A cadmium atom occupying a tin lattice site in Nb6FeSn2 (space group P31m, #157) (1 out of 6) was studied in r²SCAN, where its substitution energy E_sub equals 1.4 eV.
the La3RhAu (100) surface (space group Cmcm, #63) (8.2 Å thick layer) was studied in PET-MAD-S 1.6 (machine-learned potential), where its specific surface energy equals 1.0 J m-2.
Within HSE06, the MgZrPtAg (110) surface (space group F-43m, #216) (7.0 Å thick layer) is found to have a computed band-gap energy of 0.0 eV.
Within PBEsol+DMFT, Ti2VSi2Ge (space group Cmmm, #65) is found to have a maximum long-time d-shell magnetic moment in the paramagnetic phase of 0.257 μ_B, a largest instantaneous d-shell magnetic moment of 1.847 μ_B and a quasiparticle mass enhancement of 1.203.
Within r²SCAN, a tantalum atom occupying a hafnium lattice site (next to 6 C) in Hf4NbC4N (space group R-3m, #166) (1 out of 16) is found to have a lattice parameter a of 3.240 Å, a cell parameter along the c axis of 39.55 Å, a mean dopant–neighbour distance over the 6 closest atoms of 2.272 Å and a relative change in volume per atom of -0.640 %.
Within LDA, VSnSSe3 (space group Pm, #6) is found to have a magnetic moment of 0.1 μB/atom.
Within PBEsol, a neutral missing cesium atom in CsAgZrF6 (space group P312, #149) (periodic cell with 54 atoms) is found to have a net spin magnetisation per cell of 1 μ_B and a largest atomic spin magnetic moment of 0.123 μ_B.
Within HSE06, the (100) surface of Cs3AgF4 (space group Immm) (4.0 Å film) is found to have a VBM depth below vacuum of 4.4 eV.
An oxygen atom occupying a fluorine lattice site (next to 1 Co) in BiCo2F9 (space group P321, #150) (1 out of 27) was studied in r2SCAN+rVV10 (remark: not the ground state; doubtful: the cells may differ in a second way, such as a distortion that only some of them made, so their differences needn't come from the stated change), where its DOS within ~0.4 eV of EF equals 0.070 states/eV per atom and its degree of spin polarisation around EF equals -75.42 %.
An antimony atom occupying a copper lattice site in delafossite CuAlO2 (space group R-3m, #166) (1 out of 13) was studied in WC, where its computed maximum bandgap in the neighbourhood of the Fermi energy equals 0.822 eV and its computed ε(lowest unoccupied) − ε(highest occupied) equals 0.116 eV.
Within r²SCAN, the (110) surface of CoAg3Zn4 (space group P4/mmm) (10.1 Å film) is found to have an average nearest-neighbor distance of 2.618 Å, a distance between the top and bottom atomic planes of the slab of 8.195 Å and a closest atom–atom distance of 2.384 Å.
Within r²SCAN, a neutral missing phosphorus atom in Sc2Rh5P2 (space group P4/mmm, #123) (periodic cell with 36 atoms) is found to have an average nearest-neighbor outward relaxation at the defect site of -0.104 Å and a maximum displacement of a host atom from its unrelaxed position of 0.176 Å.
Within vdW-DF2, Tl2ReBr6 (space group C2/m, #12) (remark: not the ground state; doubtful) is found to have a hole effective mass (harmonic mean over directions) of 1.975 m₀.
The (11-20) surface of Sc5C (space group R-3m) (9.8 Å film) was studied in HSE06, where its work function equals 3.1 eV.
the ordered ZnS0.2Te0.8 (100) surface (space group Imm2, #44) (4.2 Å thick layer) was studied in HSE06, where its average nearest-neighbor distance equals 2.458 Å, its distance between the top and bottom atomic planes of the slab equals 3.041 Å and its closest atom–atom distance equals 2.261 Å.
the Ti4Ru5Sn (101) surface (space group P4/mmm, #123) (9.0 Å thick layer) was studied in HISS, where its computed band-gap energy equals 0.0 eV.
Within PBEsol, Zr4CuSe4S4 (space group F-43m) is found to have a volume of 22 Å³/atom.
Ba3SiS3O2 (space group Cmm2, #35) was studied in r2SCAN+D3(BJ) (remark: doubtful: the cell and its end members may not have kept one structure), where its mixing energy relative to Ba3SiO5 and Ba3SiS5 in the P-43m structure equals -27.92 meV/atom.
A neutral Cu vacancy in Zr4CuC2N (space group R-3m) (32-atom cell) was studied in BEEF-vdW, where its DOS within ~0.4 eV of EF equals 0.559 states/eV per atom.
A tin atom occupying an indium lattice site in a sheet of InS (1 out of 18) was studied in optB86b-vdW (remark: doubtful), where its work function equals 4.7 eV.
ScIn3GaN5 (space group Imm2, #44) was studied in r²SCAN, where its lattice parameter a equals 3.447 Å, its cell parameter along the b axis equals 3.450 Å and its cell parameter along the c axis equals 24.32 Å.
Within r2SCAN+rVV10, a selenium atom occupying a phosphorus lattice site in CaRuFeP2 (space group I-4m2, #119) (1 out of 10) is found to have a DOS within ~0.4 eV of EF of 0.396 states/eV per atom.
A palladium atom occupying a silver lattice site (site 3 of 3) in Ag2Cu (space group C2/m, #12) (1 out of 24) was studied in SevenNet-l3i5 (machine-learned potential), where its substitution energy E_sub equals -0.2 eV.
Within HSEsol, the V3PdCu (110) surface (space group I4mm, #107) (6.4 Å thick layer) is found to have a computed band-gap energy of 0.0 eV.